{"compound": "amorphous In-Zn mixed oxide with a molar In-to-Zn ratio of 5:1", "system": "In atom (bonded to 6 O at 2.09 to 2.40 Å), quenched sample no. 5, free of defects", "method": "DFT (r2SCAN)", "remark": "such values missed their lab check, which had only other elements; a learned potential made the glass", "¹¹⁵In quadrupolar coupling constant C_Q [MHz]": -212, "η_Q": 0.54}
{"compound": "bare AlN (10-10) substrate", "system": "C atom (in C2H5; bonded to 2 H and C, and to Al of the surface) of the adsorbed product of the step ZnEt2 → ZnEt* + Et*, θ = 1.08 nm⁻²", "method": "r²SCAN+rVV10", "remark": "the product may have lower forms", "bond distance R(C–H) [Å]": 1.10, "interatomic distance between bonded C atoms [Å]": 1.54, "adsorbate–substrate bond distance d(C–Al) [Å]": 2.01, "perpendicular height above the outermost heavy atom of the adsorbate-free substrate [Å]": 2.1}
{"compound": "2H-WSe2 (P63/mmc) with a substitutional Tc_W density of 6.7×10²⁰ cm⁻³ (4.17% of the W sublattice)", "system": "bulk layered crystal, periodic array of neutral dopants, at the undoped r2SCAN+rVV10 lattice, a competing form, site symmetry -6m2", "method": "r²SCAN+rVV10", "remark": "not checked against measurements", "energy relative to the preferred form with site symmetry mm2 [eV]": 0.09, "⟨d_NN⟩ around Tc [Å]": 2.513, "Tc off-center displacement [Å]": 0.00, "magnetic moment per impurity atom [μB]": 0.70}
{"compound": "gas-phase reaction Ru(C2H5)Cp(CO)2 + Si(OH)3(Si(OH)3) → Ru(Si(OH)3)Cp(CO)2 + Si(OH)3(CH2CH3)", "system": "second reactant: a molecular model of an oxygen vacancy, which is an Si-Si bond; surface modeled: silica", "method": "ωB97M-V//ωB97X-D3(BJ)", "Eckart κ(T) for the highest transition state at T = 100 °C": 1, "Eckart κ(T) for the highest transition state at T = 200 °C": 1, "Eckart κ(T) for the highest transition state at T = 300 °C": 1, "Eckart κ(T) for the highest transition state at T = 400 °C": 1}
{"compound": "reaction Ni(tmeda)Cl* + Al(C2H5)3Cl* → Ni(tmeda)(C2H5)Cl* + Al(C2H5)2Cl* on Al-terminated Ni2Al3(10-11)", "system": "tmeda: tetramethylethylenediamine", "method": "RPBE//rev-vdW-DF2", "remark": "the path may rise further; only an estimate, as no saddle converged", "ΔE‡ from the separately adsorbed reactants [eV]": 1.62}
{"compound": "the reaction SiCl3F* → SiCl2F* + Cl* on Co/Si-terminated CoSi2(110)", "method": "RPBE//rev-vdW-DF2", "remark": "not checked against measurements", "energy of reaction with all species adsorbed separately [eV]": -0.47}
{"compound": "gas-phase dissociation SnH(NMe2)2 → Sn(NMe2)2 + H", "method": "CCSD(T)//ωB97X-D3(BJ)", "remark": "not checked against measurements", "bond dissociation energy at 0 K [eV]": 1.11}
{"compound": "α-quartz SiO2(0001) with 9.7 geminal silanols per nm²", "system": "etch step (*O)2SiF2 + HCl(g) + NH3(g) → (*O)SiClF2 + *OH + NH3(g) (HCl breaking the Si-O back bond, with NH3 as the proton's relay), 1.44 nm² cell", "method": "RPBE//r²SCAN+rVV10", "remark": "r2SCAN+rVV10 missed its lab check on barriers; a better way to the gas may need less; a higher saddle may lie on the way; a proton is already shared or passed in the adsorbed state; the saddle covers only a later part of the step", "effective barrier (largest energy rise from an earlier to a later state along the pathway, including desorption) [eV]": 2.16}
{"compound": "Ni(CH3)Cl* dissociation to NiCl* + CH3* on NiAl(100)-Al", "method": "RPBE//rev-vdW-DF2", "remark": "this method puts whole depositions too far uphill", "energy of reaction with all species adsorbed separately [eV]": -0.27}
{"compound": "bare Ir(111)", "system": "C atom (bonded to 3 H and C; one of 8 alike) of intact adsorbed Ti(OiPr)4, coverage 0.63 per nm²", "method": "r²SCAN on r²SCAN+rVV10 geometries", "Bader atomic charge q(C) in the electronic ground state [e]": 0.05, "net Bader charge of the core-ionized carbon atom, core-hole charge included [e]": -1.09, "extra electrons in the adsorbate's Bader volumes with the core hole relative to the ground state (overestimate of charge transfer)": 0.44, "range (max − min) of C 1s shifts over like atoms in the initial-state approximation [eV]": 0.46}
{"compound": "amorphous In-Ga oxide (In:Ga = 3:1)", "system": "O atom (bonded to 2 In and 1 Ga at 1.90 to 2.19 Å), defect-free, quenched sample 6", "method": "DFT (r2SCAN)", "remark": "such values missed their lab check; a learned potential made the glass", "¹⁷O quadrupolar coupling constant C_Q [MHz]": 4.88, "η_Q": 0.47}
{"compound": "amorphous In-Zn oxide (In:Zn = 1:2)", "system": "O atom (bonded to 4 In; 2.75 Å from the defect) at interstitial H (charge -1; as a hydroxyl; nearest metals Zn at 2.3 Å, Zn at 2.5 Å, In at 2.6 Å, In at 2.6 Å and In at 2.8 Å)", "method": "DFT (r2SCAN)", "remark": "such values missed their lab check; a learned potential made the glass; it may ionize in a larger cell; metals trap two of the electrons, and in HSE06 such forms are almost never as stable as charge +1; includes a lasting rearrangement of the glass; the sign means little, as η is near 1", "¹⁷O quadrupolar coupling constant C_Q [MHz]": -1.20, "η_Q": 0.97}
{"compound": "zincblende carborundum", "system": "nitrogen atom occupying a carbon lattice site paired with the silicon vacancy, minimum-energy configuration at every charge state", "method": "DD-r²SCAN", "remark": "the spin is unsure; not checked against measurements", "P_min (q = 0), lowest principal value of the elastic dipole tensor P_ij (P > 0 for expansion) [eV]": -3.1, "intermediate eigenvalue of the elastic dipole tensor in charge state 0 (positive for lattice expansion) [eV]": -1.0, "largest principal value of the elastic dipole tensor in charge state 0 (positive for lattice expansion) [eV]": 7.1}
{"compound": "amorphous In-Ga mixed oxide with a molar In-to-Ga ratio of 1:1", "system": "Ga atom (bonded to 4 O; to 5 O without the defect; 2.22 Å from the defect) at an O vacancy with one H 3.4 Å away (charge -1; as H on metal; the missing O was bonded to 3 In and 1 Ga; the metals nearest to the vacant site are In at 1.5 Å, In at 2.0 Å, Ga at 2.2 Å, In at 3.3 Å and Ga at 3.6 Å)", "method": "DFT (r2SCAN)", "remark": "not checked against measurements; a learned potential made the glass; metals trap two of the electrons, and in HSE06 such forms are almost never as stable as charge +1; without the cell's charged background, about 0.2 eV higher per unit of positive charge; with the core hole its sign may differ", "initial-state Ga 1s core-level binding energy shift relative to the Ga average in the defect-free film [eV]": 0.07, "initial-state ΔBE(Ga 1s) vs. the same atom without the defect [eV]": 0.02}
{"compound": "wurtzite beryllium monoxide", "space_group": "P63mc", "system": "boron atom occupying a beryllium lattice site, M_tot = 0 μ_B at q = -1, M_tot = 1 μ_B at q = -2", "method": "HISS", "remark": "it has rearranged away from the named sites; one charge is never the lowest (negative U); this method missed its lab check", "E(−/2−) - E_VBM [eV]": 9.54, "E_CBM - E(−/2−) [eV]": 1.30}
{"compound": "reaction Si3H8* → SiH3SiH2SiH2* + H* on Si-terminated IrSi(011) (axes b < a < c) precovered with 5.1 F per nm²", "system": "in-plane cell area 1.57 nm²", "method": "rev-vdW-DF2", "transition-state Si–H bond length for the bond being broken [Å]": 1.71, "absolute value of the transition-state imaginary frequency, frozen slab [cm⁻¹]": 109, "Bader charge on the adsorbate in the transition state (net) [e]": 0.30, "ΔE_ZPE‡ for the forward reaction [eV]": 0.02}
{"compound": "hydroxylated m-HfO2(001) at a bridging OH coverage of 7.6 nm⁻²", "system": "Zr atom (in C11H24N3Zr; bonded to 3 N and 2 C, and to 2 O of the surface) of reacted ZrCp(NMe2)3 (turned into C11H24N3Zr (with H from the slab, on Hf and O)), θ = 0.95 nm⁻²", "method": "r²SCAN ΔSCF on r²SCAN+rVV10 geometries", "remark": "not checked against measurements; other products may be lower; less sure for a transition metal in a compound", "ΔE_B(Zr 3d5/2) referenced to Zr bonded to 3 N and 5 C in gas-phase CpZr(NMe2)3 [eV]": 0.55, "initial-state part of the Zr 3d5/2 shift (relative to Zr bonded to 3 N and 5 C in gaseous ZrCp(NMe2)3) [eV]": 1.61, "final-state (screening) part of the Zr 3d5/2 shift (relative to Zr bonded to 3 N and 5 C in gaseous ZrCp(NMe2)3) [eV]": -1.06}
{"compound": "cubic RhAl (rhodium aluminide)", "space_group": "Pm-3m", "system": "scandium atom occupying an aluminum lattice site", "method": "DFT (r2SCAN)", "QTAIM atomic charge q(Sc) [e]": 1.56, "atomic magnetic moment of scandium [μB]": 0, "relaxation volume ΔV_rel [Å³]": 6.3, "shortest scandium-rhodium distance [Å]": 2.64, "shortest scandium-aluminum distance [Å]": 2.99}
{"compound": "gas-phase reaction between RuOF4 and N2H4 yielding the addition product Ru(NH2NH)(OH)F4", "method": "transition-state theory with Eckart tunneling on PW6B95-D3(BJ)//ωB97X-D3(BJ)", "remark": "not checked against measurements; needs a change of spin, so may be far slower; another path, which needs no crossing of spins, may set the rate; overstated, as the saddle lies below the reactants; may be far slower at low pressure", "triplet-channel log₁₀[k_∞(100 °C)/(cm³ molecule⁻¹ s⁻¹)]": -11.5, "triplet-channel log₁₀[k_∞(200 °C)/(cm³ molecule⁻¹ s⁻¹)]": -11.7, "triplet-channel log₁₀[k_∞(300 °C)/(cm³ molecule⁻¹ s⁻¹)]": -11.7, "triplet-channel log₁₀[k_∞(400 °C)/(cm³ molecule⁻¹ s⁻¹)]": -11.8}
{"compound": "gas-phase dissociative electron attachment e⁻ + BH(tBu)2 → B(tBu)2 + H⁻", "method": "ωB97M-V//ωB97X-D3(BJ)", "remark": "not checked against measurements", "minimum energy thermochemically required for the reaction at 0 K [eV]": 3.68}
{"compound": "product complex of the gas-phase reaction Ru(cyclo[CHCHCHCHN])(EtCp) + Si(O)(OSiH3)3 → Ru(cyclo[C(CHCH3)CHCHCHCH])(cyclo[CHCHCHCHN]) + Si(OH)(OSiH3)3", "system": "doublet; second reactant: a molecular model of a non-bridging oxygen, which is an Si-O radical; surface modeled: silica", "method": "ωB97M-V//ωB97X-D3(BJ)", "remark": "not checked against measurements", "enthalpy change from the free reactants at 298 K [kJ/mol]": -188.6}
{"compound": "the product complex of the gas-phase ligand exchange WOF4 + TiCl4 → WOClF3 + TiCl3F", "system": "singlet", "method": "ωB97X-D3(BJ)", "entropy minus the summed entropies of the isolated reactants, all at 1 bar and 298 K [J/(mol K)]": -154.7, "additional inter-reactant F–Ti bond distance [Å]": 2.29, "MBO of the extra F–Ti bond between the two reactants": 0.22, "total Hirshfeld charge of the reactant 1 fragment [e]": -0.06}
{"compound": "polar Pca2₁ phase of ZrO2 with 6.25 cat.% La and compensating vacancies on 1.56% of O sites", "system": "lattice-matched to the polar phase's (001) plane under 0% biaxial strain, own minimum-energy orientation, cation disorder from a single Zr30La2O63 SQS", "method": "r²SCAN+rVV10", "V/N_cation [Å³]": 34.57, "average in-plane normal stress, (σ_1 + σ_2)/2, tension positive [GPa]": 0.0}
{"compound": "amorphous In-Ga oxide (In:Ga = 2:1)", "system": "Ga atom (bonded to 5 O; 3.36 Å from the defect) at an O vacancy holding one H (charge +1; as H on metal; the missing O was bonded to 2 In and 1 Ga; nearest metals Ga at 1.9 Å, In at 2.3 Å, In at 2.6 Å, In at 3.2 Å and In at 3.4 Å)", "method": "DFT (r2SCAN)", "remark": "not checked against measurements; a learned potential made the glass; without the cell's charged background, about 0.2 eV higher per unit of positive charge; with the core hole its sign may differ", "initial-state Ga 1s core-level binding energy shift relative to the Ga average in the defect-free film [eV]": -0.11, "initial-state ΔBE(Ga 1s) vs. the same atom without the defect [eV]": 0.04}
{"compound": "bare Ta(110) surface", "system": "ordered monolayer of the alcohol C12H26O (R-OH → RO* + ½ H2, R = dodecyl), 4.35 molecules/nm², 1 per cell", "method": "optB88-vdW on rev-vdW-DF2 geometries", "remark": "not checked against measurements", "ΔE_rxn per molecule (vs uncoated surface + gas, negative if favourable) [eV]": -3.54}
{"compound": "In-Ga-Zn oxide (amorphous, 2:3:1 metal atomic ratio)", "system": "Ga atom (bonded to 4 O; to 5 O without the defect; 2.51 Å from the defect) at an O vacancy (charge 0; the missing O was bonded to 3 In and 1 Ga; nearest metals In at 1.7 Å, In at 2.3 Å, Ga at 2.5 Å, Ga at 2.8 Å and In at 2.8 Å)", "method": "DFT (r2SCAN)", "remark": "not checked against measurements; a learned potential made the glass; with the core hole its sign may differ", "initial-state Ga 1s core-level binding energy shift relative to the Ga average in the defect-free film [eV]": 0.20, "initial-state ΔBE(Ga 1s) vs. the same atom without the defect [eV]": 0.28}
{"compound": "amorphous In-Zn mixed oxide with a molar In-to-Zn ratio of 2:1", "system": "O atom (bonded to 4 In; 2.43 Å from the defect) at interstitial H (charge -1; as a hydroxyl; nearest metals Zn at 2.5 Å, In at 2.6 Å, In at 2.6 Å, Zn at 2.7 Å and In at 2.9 Å)", "method": "HSE06 on r²SCAN geometries", "remark": "such values missed their lab check; a learned potential made the glass; it may ionize in a larger cell; metals trap two of the electrons, and in HSE06 such forms are almost never as stable as charge +1; includes a lasting rearrangement of the glass; the sign means little, as η is near 1", "¹⁷O quadrupolar coupling constant C_Q [MHz]": -1.88}
{"compound": "V at the Σ5 symmetric tilt grain boundary on the (210) plane with [001] tilt axis in fcc Cu", "system": "solute swapped for a Cu atom 2.6 Å from the plane of the boundary, one per 0.86 nm² of boundary area", "method": "DFT (r2SCAN)", "remark": "this method missed its lab check", "ΔE_seg (bulk Cu substitutional reference, negative = exothermic segregation) [eV]": -0.05}
{"compound": "elementary step SiH3CH3* ⟶ CH3* + SiH3* on NbSi2(10-12) (Si termination) precovered with 3.9 N(CH3)2/nm²", "system": "in-plane cell area 1.53 nm²", "method": "optB88-vdW//rev-vdW-DF2", "remark": "the same calculation in rev-vdW-DF2 missed its lab check on clean surfaces' barriers; the surface itself rearranges; the layer rearranges into a higher form than its reference, and a lower one may exist; the clean surface was searched harder than the layer; it binds differently on the clean surface", "ΔΔE_TS (covered − clean, each vs. gas phase) [eV]": 1.37}
{"compound": "clean (111) surface of Cu2O following HCl adsorption to a coverage of 9.7 molecules/nm²", "system": "surface area of 1.24 nm² per cell", "method": "r²SCAN+rVV10", "remark": "a rebuilt layer, which a real surface needn't reach", "mean Bader charge on the unmodified surface, lifted O bonded to 2 added H [e]": -1.08, "mean Bader charge after the modification, lifted surface O bonded to 2 H of the added atoms [e]": -1.20}
{"compound": "cleavage of the Si–N bond of the silicon nitride cluster model Si(OH)3-NHSiH3 by HF in aqueous solution", "system": "4 additional explicit H₂O, etchant at 1 mol L⁻¹, associative reaction path", "method": "ωB97M-V/SMD//B3LYP-D4", "remark": "this method missed its lab check; ωB97M-V's Si-N barriers are far below those from measured etch rates", "overall free-energy barrier ΔG‡ (25 °C, largest climb from the reactants or any earlier minimum) [kJ/mol]": 50.5, "log10 of the Eyring rate constant per bond (s⁻¹) at 25 °C and 1 M etchant": 3.9, "log_10 of the second-order transition-state theory rate constant per bond in M⁻¹ s⁻¹ (25 °C, dilute limit)": 3.9}
{"compound": "the transition state of the gas-phase ligand exchange TaI5 + TiCl4 → TaClI4 + TiCl3I", "system": "singlet path, step 1 of 2", "method": "ωB97X-D3(BJ)", "r(Ti–I) for the bond made in the reaction [Å]": 4.49, "Ti-I MBO (bond formed on reaction)": 0.00}